Computed values

When a Si vacancy near the interface of SiO2 on Si0.75Ge0.25(001) strained to Si (0.9 Å into the Si0.75Ge0.25 from interface 1, at a site bonded to 2 O + 2 Si) is calculated with HISS (remark: one site in one model; shallow levels aren't counted; the defect moves or rebonds away from this site; includes a wider rearrangement of the stack), the equilibrium charge state with EF = E_VBM of Si0.75Ge0.25 is 0.00 e and the stable defect charge state at EF = EC of Si0.75Ge0.25 is -1 e.